With DD-r²SCAN, we obtain for the As_N–Li_i complex in GaN (lowest-energy configuration for each charge state) (remark: not checked against measurements) a lowest of the three principal elastic dipole components, charge +1, Fermi level pinned to the VBM (positive = lattice dilation) of 26.8 eV, an intermediate principal value of the elastic dipole tensor (positive = expansive) for charge state +1, Fermi level at the VBM of 28.3 eV and a largest principal value of the elastic dipole tensor in charge state +1 with the Fermi level at the VBM (positive for lattice expansion) of 29.3 eV. Calculations on the Hf_Ge–H_i complex in quartz-type GeO2 (lowest-energy configuration for each charge state) with HSE06 hybrid DFT (remark: not checked against measurements) yield a lowest of the three principal elastic dipole components, charge +1, Fermi level pinned to the VBM (positive = lattice dilation) of 0.5 eV, an intermediate principal value of the elastic dipole tensor (positive = expansive) for charge state +1, Fermi level at the VBM of 3.5 eV and a largest principal value of the elastic dipole tensor in charge state +1 with the Fermi level at the VBM (positive for lattice expansion) of 5.7 eV. Calculations on the O_C–Vac_C complex in cubic diamond (C) (lowest-energy configuration for each charge state) with r2SCAN meta-GGA yield a lowest of the three principal elastic dipole components, charge +1, Fermi level pinned to the VBM (positive = lattice dilation) of -5.2 eV, an intermediate principal value of the elastic dipole tensor (positive = expansive) for charge state +1, Fermi level at the VBM of 4.1 eV and a largest principal value of the elastic dipole tensor in charge state +1 with the Fermi level at the VBM (positive for lattice expansion) of 9.0 eV. With DD-r²SCAN, we obtain for the Sc_Zr–Vac_O complex in monoclinic ZrO2 (P2_1/c) (lowest-energy configuration for each charge state) (remark: not checked against measurements) a lowest of the three principal elastic dipole components, charge -1, Fermi level pinned to the VBM (positive = lattice dilation) of -4.1 eV, an intermediate principal value of the elastic dipole tensor (positive = expansive) for charge state -1, Fermi level at the VBM of -1.8 eV and a largest principal value of the elastic dipole tensor in charge state -1 with the Fermi level at the VBM (positive for lattice expansion) of 3.0 eV. With HSE06 hybrid DFT, we obtain for the C_i–C_i complex in 4H-SiC (lowest-energy configuration for each charge state) (remark: not checked against measurements) a lowest of the three principal elastic dipole components, charge +1, Fermi level pinned to the VBM (positive = lattice dilation) of 8.9 eV, an intermediate principal value of the elastic dipole tensor (positive = expansive) for charge state +1, Fermi level at the VBM of 19.3 eV and a largest principal value of the elastic dipole tensor in charge state +1 with the Fermi level at the VBM (positive for lattice expansion) of 59.8 eV. Calculations on the Ca_Al–Ti_Al complex in AlN (lowest-energy configuration for each charge state) with r2SCAN meta-GGA (remark: not checked against measurements) yield a lowest of the three principal elastic dipole components, charge +1, Fermi level pinned to the VBM (positive = lattice dilation) of 17.4 eV, an intermediate principal value of the elastic dipole tensor (positive = expansive) for charge state +1, Fermi level at the VBM of 19.4 eV and a largest principal value of the elastic dipole tensor in charge state +1 with the Fermi level at the VBM (positive for lattice expansion) of 21.2 eV. Calculations on the Hg_Sn defect in tetragonal rutile SnO2 (lowest-energy configuration for each charge state) with r2SCAN meta-GGA (remark: the supercell may bias an open shell's anisotropy; not checked against measurements) yield a lowest principal value of the force dipole tensor at defect charge q = 0 (positive when it dilates the crystal) of 5.2 eV, a middle principal value of the elastic dipole tensor Pij at q = 0 (positive = expands the crystal) of 5.8 eV and a P1 in the 0 charge state (elastic dipole principal values ordered P1 ≥ P2 ≥ P3, positive for dilatation of the crystal) of 9.2 eV. Calculations on the N_i defect in cuprite (Cu2O) (lowest-energy structure on the migration pathway) with DD-r²SCAN (remark: a rival form or path lies close; the supercell may bias an open shell's anisotropy; not checked against measurements) yield a lowest of the three principal elastic dipole components, charge +1, Fermi level pinned to the VBM (positive = lattice dilation) of 0.9 eV, an intermediate principal value of the elastic dipole tensor (positive = expansive) for charge state +1, Fermi level at the VBM of 1.4 eV and a largest principal value of the elastic dipole tensor in charge state +1 with the Fermi level at the VBM (positive for lattice expansion) of 3.6 eV. Calculations on Zn on Al's site next to interstitial H in α-Al2O3 (R-3c) (in its lowest form at each charge) with HSEsol (remark: not checked against measurements) yield a lowest principal value of the force dipole tensor at defect charge q = 0 (positive when it dilates the crystal) of 6.7 eV, a middle principal value of the elastic dipole tensor Pij at q = 0 (positive = expands the crystal) of 12.4 eV and a P1 in the 0 charge state (elastic dipole principal values ordered P1 ≥ P2 ≥ P3, positive for dilatation of the crystal) of 15.5 eV. With r2SCAN meta-GGA, we obtain for Be on Ga's site next to interstitial H in beta-Ga2O3 (C2/m) (in its lowest form at each charge) (remark: not checked against measurements) a lowest principal value of the force dipole tensor at defect charge q = 0 (positive when it dilates the crystal) of -9.2 eV, a middle principal value of the elastic dipole tensor Pij at q = 0 (positive = expands the crystal) of -8.8 eV and a P1 in the 0 charge state (elastic dipole principal values ordered P1 ≥ P2 ≥ P3, positive for dilatation of the crystal) of -3.5 eV. With DD-r²SCAN, we obtain for the Mg_Hf–Nb_Hf complex in monoclinic HfO2 (lowest-energy configuration for each charge state) (remark: not checked against measurements) a lowest of the three principal elastic dipole components, charge -1, Fermi level pinned to the VBM (positive = lattice dilation) of -9.0 eV, an intermediate principal value of the elastic dipole tensor (positive = expansive) for charge state -1, Fermi level at the VBM of -5.0 eV and a largest principal value of the elastic dipole tensor in charge state -1 with the Fermi level at the VBM (positive for lattice expansion) of -1.5 eV. With HSE06 hybrid DFT, we obtain for the Ni_Mg defect in MgO (lowest-energy configuration for each charge state) (remark: the supercell may bias an open shell's anisotropy; not checked against measurements) a lowest of the three principal elastic dipole components, charge -1, Fermi level pinned to the VBM (positive = lattice dilation) of 1.6 eV, an intermediate principal value of the elastic dipole tensor (positive = expansive) for charge state -1, Fermi level at the VBM of 4.3 eV and a largest principal value of the elastic dipole tensor in charge state -1 with the Fermi level at the VBM (positive for lattice expansion) of 7.1 eV.